Crystal & Symmetry & System & Theory & Remark & Dissociative chemisorption energy of N₂ with fragments on neighbouring sites at the RPBE level [eV] \\
\hline
orthorhombic Fe3B & Pnma & (011) surface & RPBE & on (011), next to B and Fe & 0.19 \\